First-principles data

Formula; Space group; Case; Method; Resistivity times mean free path, ρλ (in the basal plane) [10⁻¹⁶ Ω m²]; Resistivity times mean free path, ρλ (along c) [10⁻¹⁶ Ω m²]
AlCu2Ni; R3m; -; PBEsol; 8.863; 11.26
LaCu2; P6/mmm; at 6 GPa; PBEsol; 9.291; 14.15
α-Sc; -; -; PBEsol; 13.58; 5.103
nickeline (NiAs); -; pressure: 10 GPa; PBE; 8.482; 7.913
BiSnCuAu; P3m1; -; PBE; 9.318; 13.12
PtLi; P-6m2; -; PBE; 7.289; 31.83
HfZrB2; P4/mmm; -; PBE; 7.195; 7.270
RhCu2; P-3m1; on the lattice of RhCo2; PBEsol; 6.670; 7.614
Ca2N; R-3m; pressure: 3 GPa; PBE; 21.28; 182.2
PtCuAg; P3m1; -; PBEsol; 7.722; 12.58
NbTaB2; R-3m; -; PBE; 19.76; 19.78
Ni2RhMo; P3m1; -; PBEsol; 5.961; 11.25
TiVC2; R-3m; -; PBEsol; 10.88; 10.03
TaHfC2; P4/mmm; -; PBEsol; 10.17; 8.951
NiFeMn; P3m1; -; PBEsol; 4.253; 15.01
WC-type MoC; -; -; PBE; 15.61; 19.07
MoTiC; P3m1; -; PBE; 21.44; 19.48
3R-NbS2; -; -; vdW-DF-cx; 10.46; 69.93
PtPd; P-3m1; same cell size and shape as PdNi; PBE; 4.250; 4.104
1T-PdTe2; -; pressure: 3 GPa; PBE; 12.08; 13.33
1T-RhTe2; P-3m1; -; rev-vdW-DF2; 10.64; 19.17
NiCoPt2; I-4m2; same cell size and shape as Fe2CoNi; PBEsol; 4.781; 6.463
RhRu; P-3m1; -; PBE; 4.526; 6.623
γ-AlTi; -; pressure: 3 GPa; PBE; 8.153; 10.30
alpha-Ti; P6_3/mmc; pressure: 12 GPa; PBEsol; 11.82; 8.672
hexagonal NbB2; -; -; PBE; 6.129; 5.982
D022 Pd3Ta; -; -; PBEsol; 13.89; 17.29
SnPdAuIn; P3m1; same cell size and shape as InAuNiSn; PBEsol; 7.669; 15.66
NiAs-type PtBi; -; -; PBE; 9.089; 12.12
HfAu2; I4/mmm; -; PBEsol; 19.50; 31.39
NbAlC2; P-6m2; -; PBEsol; 21.70; 13.61
TiTaC2; P4/mmm; -; PBE; 9.388; 9.303